the transition state of the gas-phase ligand exchange HfF4 + BBr3 → HfBrF3 + BBr2F, singlet path by ωB97X-D3(BJ) => bond-breaking Hf···F distance 1.97 Å, bond order (Mayer) of the Hf–F bond undergoing cleavage 0.76, bond-breaking B···Br distance 1.97 Å, bond order (Mayer) of the B–Br bond undergoing cleavage 1.08, Hf···Br separation in the nascent bond 2.91 Å, Hf–Br Mayer bond order (forming bond) 0.31